crystal & symmetry & system & theory & mean atomic volume [Å³ per atom] \\
\hline
NaAgS & I4/mmm & - & LAK & 28 \\
Pb3Ti2SnO9 & Pm & +0.75% biaxial strain in the (001) plane & LAK & 14 \\